DFT results

ZrNiSb (space group No. 62), relaxed using the r2SCAN functional, b the shortest axis and c the longest / HSE06 + Boltzmann transport with a constant relaxation time (remark: the same calculation in r2SCAN missed its lab check on Hall coefficients for a constant mean free path) / weak-field ordinary Hall coefficient at 295 K with the magnetic field along the a axis 7.83 ×10⁻¹⁰ m³/C / 295 K ordinary Hall coeff. (low field, B along b, − for electrons, + for holes) 3.76 ×10⁻¹⁰ m³/C / weak-field ordinary Hall constant at 295 K for a c-axis field (positive if hole-like) 6.44 ×10⁻¹⁰ m³/C / 295 K ordinary Hall coeff. (low field, avg. over directions, − for electrons, + for holes) 6.01 ×10⁻¹⁰ m³/C
Ta5GeB2 (space group No. 140), at the r2SCAN equilibrium geometry / LAK + Boltzmann transport with a constant relaxation time (remark: the same calculation in r2SCAN missed its lab check on Hall coefficients for a constant mean free path) / weak-field ordinary Hall coefficient at 295 K with the magnetic field along the a axis 5.24 ×10⁻¹⁰ m³/C / weak-field ordinary Hall constant at 295 K for a c-axis field (positive if hole-like) 5.57 ×10⁻¹⁰ m³/C / 295 K ordinary Hall coeff. (low field, avg. over directions, − for electrons, + for holes) 5.35 ×10⁻¹⁰ m³/C
Zr6CoAs2 (space group No. 189), at the r2SCAN equilibrium geometry / HSE06 + Boltzmann transport with a constant relaxation time (remark: the same calculation in r2SCAN missed its lab check on Hall coefficients for a constant mean free path; so anisotropic that a polycrystal's value can lie far from the mean) / weak-field ordinary Hall coefficient at 295 K with the magnetic field along the a axis -1.99 ×10⁻¹⁰ m³/C / weak-field ordinary Hall constant at 295 K for a c-axis field (positive if hole-like) 10.6 ×10⁻¹⁰ m³/C / 295 K ordinary Hall coeff. (low field, avg. over directions, − for electrons, + for holes) 2.20 ×10⁻¹⁰ m³/C
La2Rh2Cd (space group No. 127), at the r2SCAN equilibrium geometry / r2SCAN + spin-orbit coupling + Boltzmann transport with a constant mean free path (remark: the same calculation in r2SCAN missed its lab check) / weak-field ordinary Hall coefficient at 295 K with the magnetic field along the a axis -2.14 ×10⁻¹⁰ m³/C / weak-field ordinary Hall constant at 295 K for a c-axis field (positive if hole-like) -4.52 ×10⁻¹⁰ m³/C / 295 K ordinary Hall coeff. (low field, avg. over directions, − for electrons, + for holes) -2.93 ×10⁻¹⁰ m³/C
Ca2SnGe2 (space group No. 127), at the r2SCAN equilibrium geometry / r2SCAN + spin-orbit coupling + Boltzmann transport with a constant relaxation time (remark: the same calculation in r2SCAN missed its lab check on Hall coefficients for a constant mean free path) / weak-field ordinary Hall coefficient at 295 K with the magnetic field along the a axis -0.734 ×10⁻¹⁰ m³/C / weak-field ordinary Hall constant at 295 K for a c-axis field (positive if hole-like) 4.63 ×10⁻¹⁰ m³/C / 295 K ordinary Hall coeff. (low field, avg. over directions, − for electrons, + for holes) 1.05 ×10⁻¹⁰ m³/C
BaPdAs (space group P-6m2), r2SCAN structure / HSE06 + Boltzmann transport with a constant mean free path (remark: the same calculation in r2SCAN missed its lab check; without dispersion, so weakly bound layers or chains may lie too far apart; so anisotropic that a polycrystal's value can lie far from the mean) / weak-field ordinary Hall coefficient at 295 K with the magnetic field along the a axis 10.7 ×10⁻¹⁰ m³/C / weak-field ordinary Hall constant at 295 K for a c-axis field (positive if hole-like) 5.25 ×10⁻¹⁰ m³/C / 295 K ordinary Hall coeff. (low field, avg. over directions, − for electrons, + for holes) 8.89 ×10⁻¹⁰ m³/C
rock-salt HfN (space group Fm-3m), r2SCAN structure / r2SCAN + Boltzmann transport with a constant relaxation time (remark: this method missed its lab check on Hall coefficients for a constant mean free path) / normal Hall coefficient at 295 K (low field, negative for n-type conduction) -1.22 ×10⁻¹⁰ m³/C
Sr3Al2Si2 (space group Immm), r2SCAN structure, axes a < b < c / r2SCAN + Boltzmann transport with a constant relaxation time (remark: this method missed its lab check on Hall coefficients for a constant mean free path; a component's sign depends on the scattering that is assumed; so anisotropic that a polycrystal's value can lie far from the mean) / weak-field ordinary Hall coefficient at 295 K with the magnetic field along the a axis 8.93 ×10⁻¹⁰ m³/C / 295 K ordinary Hall coeff. (low field, B along b, − for electrons, + for holes) 0.213 ×10⁻¹⁰ m³/C / weak-field ordinary Hall constant at 295 K for a c-axis field (positive if hole-like) 5.49 ×10⁻¹⁰ m³/C / 295 K ordinary Hall coeff. (low field, avg. over directions, − for electrons, + for holes) 4.88 ×10⁻¹⁰ m³/C